Computed values

- gaseous AlF(NH2)2, name: diamidofluoroaluminium: B2GP-PLYP-D3(BJ)//ωB97X-D3(BJ) (remark: not checked against measurements) adiabatic ionization energy 9.51 eV
- gaseous MoO2Cl(NMe3), name: chlorodioxo(trimethylamine)molybdenum: ωB97M-V//ωB97X-D3(BJ) (remark: not checked against measurements) adiabatic ionization energy 7.16 eV
- gaseous CuCl2, name: copper dichloride: CCSD(T)//ωB97X-D3(BJ) (remark: not checked against measurements) adiabatic IE with rearrangement upon ionization 10.46 eV, vertical electron affinity EA_v 4.35 eV, adiabatic EA 4.38 eV, negative-ion vertical detachment energy 4.55 eV
- gaseous GeH(SiH3), name: hydrido(silyl)germanium: PBE0-D3(BJ)//ωB97X-D3(BJ) (remark: not checked against measurements) adiabatic IE with rearrangement upon ionization 7.95 eV, vertical electron affinity EA_v 1.52 eV, adiabatic EA 1.65 eV, negative-ion vertical detachment energy 1.71 eV
- gaseous IrH3, name: iridium trihydride: r2SCAN-D4//ωB97X-D3(BJ) (remark: not checked against measurements) adiabatic ionization energy 8.90 eV, vertical electron affinity EA_v 0.47 eV, adiabatic EA 0.84 eV, negative-ion vertical detachment energy 2.19 eV
- gaseous Co(MeCp)(CO), name: carbonyl(methylcyclopentadienyl)cobalt: ωB97M-V//ωB97X-D3(BJ) (remark: a ground state's spin is unsure) adiabatic ionization energy 7.06 eV
- gaseous (CH3)2CHNN: ωB97M-V//ωB97X-D3(BJ) (remark: not checked against measurements) AIE (cation is a loosely bound fragment complex) 6.32 eV
- gaseous GeCl3(NHtBu), name: (tert-butylamino)trichlorogermane: r2SCAN-D4//ωB97X-D3(BJ) (remark: not checked against measurements; the ion is at best metastable) adiabatic ionization energy 8.51 eV
- gaseous NbO, name: niobium monoxide: PBE0-D3(BJ)//ωB97X-D3(BJ) adiabatic ionization energy 7.26 eV
- gaseous NbF3(NHMe), name: trifluoro(methylamido)niobium: ωB97M-V//ωB97X-D3(BJ) (remark: not checked against measurements) adiabatic ionization energy 7.18 eV
- gaseous BMeI2, name: diiodo(methyl)borane: r2SCAN-D4//ωB97X-D3(BJ) (remark: not checked against measurements) adiabatic IE with rearrangement upon ionization 8.88 eV, vertical electron affinity EA_v 0.44 eV, adiabatic EA 0.93 eV, negative-ion vertical detachment energy 1.73 eV
- gaseous BCl(O2CH), name: chloro(formato)boron: ωB97M-V//ωB97X-D3(BJ) (remark: not checked against measurements) adiabatic ionization energy 7.46 eV
- gaseous TiHCl2, name: dichlorohydridotitanium: r2SCAN-D4//ωB97X-D3(BJ) (remark: not checked against measurements; a ground state's spin is unsure) adiabatic ionization energy 8.43 eV
- gaseous AlBr2(CO), name: dibromo(carbonyl)aluminium: ωB97M-V//ωB97X-D3(BJ) (remark: not checked against measurements) adiabatic ionization energy 6.86 eV
- gaseous NH2CH2CH2NH: ωB97M-V//ωB97X-D3(BJ) (remark: not checked against measurements) adiabatic IE with rearrangement upon ionization 5.00 eV
- gaseous CHClI2, name: chlorodiiodomethane: ωB97M-V//ωB97X-D3(BJ) (remark: not checked against measurements) adiabatic IE with rearrangement upon ionization 9.19 eV, vertical electron affinity EA_v 0.50 eV, adiabatic electron affinity (AEA) with the anion as a loose complex of fragments 1.51 eV
- gaseous SnCl3(PMe3), name: trichloro(trimethylphosphine)tin: ωB97M-V//ωB97X-D3(BJ) (remark: not checked against measurements) adiabatic ionization energy 6.25 eV
- gaseous In(NHtBu), name: (tert-butylamido)indium: ωB97M-V//ωB97X-D3(BJ) (remark: not checked against measurements) adiabatic ionization energy 7.16 eV
- gaseous SeCl(NEtMe), name: chloro(ethylmethylamido)selenium: CCSD(T)//ωB97X-D3(BJ) (remark: not checked against measurements; the ion is at best metastable) adiabatic ionization energy 8.10 eV
- gaseous Ru(NMe2), name: (dimethylamido)ruthenium: CCSD(T)//ωB97X-D3(BJ) (remark: not checked against measurements; a ground state's spin is unsure) adiabatic ionization energy 6.76 eV
- gaseous HSCHCH2SH: ωB97M-V//ωB97X-D3(BJ) (remark: not checked against measurements) adiabatic IE with rearrangement upon ionization 6.87 eV
- gaseous SF6, name: sulfur hexafluoride: ωB97M-V//ωB97X-D3(BJ) (remark: not checked against measurements) AIE (cation is a loosely bound fragment complex) 13.90 eV, negative-ion vertical detachment energy 3.70 eV
- gaseous RuI2(CO)3, name: tricarbonyldiiodoruthenium: r2SCAN-D4//ωB97X-D3(BJ) (remark: not checked against measurements) adiabatic IE with rearrangement upon ionization 8.16 eV, adiabatic EA 3.07 eV
- gaseous Ga(NEtMe)3, name: tris(ethylmethylamido)gallium: r2SCAN-D4//ωB97X-D3(BJ) (remark: not checked against measurements) adiabatic ionization energy 6.85 eV, adiabatic EA 0.30 eV, negative-ion vertical detachment energy 1.16 eV